Q: What does r2SCAN, without spin-orbit coupling, averaged at 300 K, over all directions give for Si (Imma)?
A: The average effective mass of holes is 0.38 m0.
In the lab, Si (phase not stated) shows a hole mass of 0.16 m_e (lowest hole mass).

Q: What does r2SCAN+rVV10, averaged at 300 K give for HgCdAsBr (Pmc2_1, No. 26)?
A: The average effective mass of holes is 0.47 m0.